Calculated properties

aqueous cleavage of the Si-N bond of Si(OSi(OH)3)(OH)2-NHSiH3 (a cluster model of nitride with silica on it) by OH⁻ with N(CH3)4⁺, 1 M pre-complexed etchant, +3 explicit H2O, associative route | ωB97M-V/C-PCM//B3LYP-D4 (remark: this method missed its lab check; in ωB97M-V/SMD it lies below a neighboring minimum, so is no barrier from that side) | ΔG(separated reactants → Si-N cleavage TS3) at 25 °C: -11.9 kJ/mol
the aqueous cleavage of the Si-O bond of Si(OH)F2-OSiH3 (a cluster model of SiO2) by HF, no further explicit waters, etchant at 1 mol/L, associative path | ωB97M-V/SMD//B3LYP-D4 (remark: this method missed its lab check; in ωB97M-V/SMD it lies below a neighboring minimum, so is no barrier from that side) | ΔG(separated reactants → Si-O cleavage TS3) at 25 °C: 15.5 kJ/mol
aqueous-phase Si–Si bond scission by water (aided by NH3) in the Si(SiH3)2F-SiH3 cluster model of Si, with 3 extra explicit water molecules and 1 M etchant, via an associative route | PBE0-D3(BJ)/SMD//B3LYP-D4 (remark: this method missed its lab check; in ωB97M-V/SMD it lies below a neighboring minimum, so is no barrier from that side) | G_rel of the 3rd TS (H transfer, T = 25 °C, zero at separated reactants): 41.5 kJ/mol
aqueous-phase Si–Si bond scission by water (aided by H3PO4) in the SiH(SiH3)F-SiH3 cluster model of Si, with 3 extra explicit water molecules and 1 M etchant, via an associative route | ωB97M-V/SMD//B3LYP-D4 (remark: this method missed its lab check; in ωB97M-V/SMD it lies below a neighboring minimum, so is no barrier from that side) | G(TS3, 3 H transfers) − ΣG(isolated reactants) at 25 °C: 101.5 kJ/mol
the aqueous cleavage of the Si-N bond of Si(OH)3-NHSiH3 (a cluster model of silicon nitride) by F⁻, 4 further explicit waters, etchant at 1 mol/L, associative path | ωB97M-V/SMD//B3LYP-D4 (remark: this method missed its lab check; in ωB97M-V/SMD it lies below a neighboring minimum, so is no barrier from that side) | G_rel of the 3rd TS (H transfer, T = 25 °C, zero at separated reactants): 47.5 kJ/mol | free energy of the Si–N bond-breaking transition state TS4 relative to the isolated reactants at 25 °C: 28.9 kJ/mol
the aqueous cleavage of the Si-O bond of Si(OSi(OH)3)F2-OSi(OH)3 (a cluster model of SiO2) by water (helped by H3PO4), 3 further explicit waters, etchant at 1 mol/L, associative path | r²SCAN-D4/SMD//B3LYP-D4 (remark: this method missed its lab check; in ωB97M-V/SMD it lies below a neighboring minimum, so is no barrier from that side) | G_rel of the 3rd TS (H transfer, T = 25 °C, zero at separated reactants): 21.9 kJ/mol
the aqueous cleavage of the Ge-O bond of Ge(OGeH3)2(OH)-OGeH3 (a cluster model of GeO2) by acid hydrolysis with H3O⁺, 3 further explicit waters, etchant at 1 mol/L, associative path | ωB97M-V/C-PCM//B3LYP-D4 (remark: this method missed its lab check; probably too high, as the hydronium must stay beside the bond) | ΔG(separated reactants → Ge-O cleavage TS3) at 25 °C: 45.7 kJ/mol | Gibbs energy ΔG of the post-reactive complex relative to the reactants at infinite separation (25 °C): 38.1 kJ/mol
wet-etch step in which HF in water breaks the Ga-As bond of the GaAs cluster model Ga(OH)2(H2O)-AsH2, no extra explicit waters, [etchant] = 1 mol/L, route where the incoming group first coordinates the metal | ωB97M-V/C-PCM//B3LYP-D4 (remark: this method missed its lab check; in ωB97M-V/SMD it lies below a neighboring minimum, so is no barrier from that side; the vibrations don't confirm a saddle; includes the metal's uptake of water; the metal may hold too few waters) | ΔG(separated reactants → Ga-As cleavage TS3) at 25 °C: -13.6 kJ/mol
the aqueous cleavage of the Si-Si bond of Si(OH)3-SiH2PH2 (a cluster model of phosphorus-doped silicon) by HF2⁻, 3 further explicit waters, etchant at 1 mol/L, associative path | DLPNO-CCSD(T)/CBS//B3LYP-D4 plus ωB97M-V/SMD solvation (remark: this method missed its lab check; in ωB97M-V/SMD it lies below a neighboring minimum, so is no barrier from that side) | G_rel of the 3rd TS (H transfer, T = 25 °C, zero at separated reactants): 36.6 kJ/mol
neutral Si–O bond hydrolysis in Si(OH)2F–OSi(OH)3 (SiO2 cluster model) in water, with 1 more explicit water, in pure H2O, adduct-forming associative path | r²SCAN-D4/SMD//B3LYP-D4 (remark: this method missed its lab check; in ωB97M-V/SMD it lies below a neighboring minimum, so is no barrier from that side) | ΔG(separated reactants → Si-O cleavage TS3) at 25 °C: 48.8 kJ/mol
Ti–O bond-breaking step in the wet etching of TiO2 (modeled by the Ti(OH)3-OTi(OH)3 cluster) by aqueous HO2⁻ with retention of the etchant's O–O bond, extra explicit waters: 3, etchant: 1 M, path: new group binds to the metal first | ωB97M-V/C-PCM//B3LYP-D4 (remark: this method missed its lab check; in ωB97M-V/SMD it lies below a neighboring minimum, so is no barrier from that side; includes the metal's uptake of water; the metal may hold too few waters; forms with a further bridge, which can be much lower, were left out) | G_rel of the 3rd TS (H transfer, T = 25 °C, zero at separated reactants): -56.2 kJ/mol
aqueous cleavage of the Si-O bond of Si(OH)2-O in the ring Si(OH)2O(SiH2O)4 (a cluster model of SiO2) by two HF, 1 M pre-complexed etchant, +3 explicit H2O, associative route | LC-ωPBE-D3(BJ)/SMD//B3LYP-D4 (remark: this method missed its lab check; in ωB97M-V/SMD it lies below a neighboring minimum, so is no barrier from that side; a structure keeps a stray imaginary mode) | ΔG(separated reactants → Si-O cleavage TS3) at 25 °C: 40.9 kJ/mol